Simulation summary

Formula; Theory; Remark; log10 of the desorption rate constant in s⁻¹ at 200 °C; log10 of the desorption rate constant in s⁻¹ at 300 °C; log10 of the desorption rate constant in s⁻¹ at 400 °C
CO/NiSi₂(111) (Si-terminated); detailed balance with unit sticking on rev-vdW-DF2; this method missed its lab check on binding energies; 13.1; 13.5; 13.7
CH₃NC(CH₃)NCH₂ surface species on ScSi(010) with Sc and Si in the topmost layer (axis lengths c < a < b); detailed balance with unit sticking on rev-vdW-DF2; "this method missed its lab check on binding energies; the program warned about an electronic state"; -16.1; -10.0; -5.8
C₆H₆ on the silicon-terminated (021) surface of C49-phase TiSi₂ (lattice parameters a < c < b); detailed balance with unit sticking on optB88-vdW//rev-vdW-DF2; the same calculation in rev-vdW-DF2 missed its lab check on binding energies; 9.6; 10.5; 11.1
SiBrI3 adsorbed on Si-terminated tetragonal MoSi2(112); detailed balance with unit sticking on optB88-vdW//rev-vdW-DF2; the same calculation in rev-vdW-DF2 missed its lab check on binding energies; 7.8; 9.4; 10.5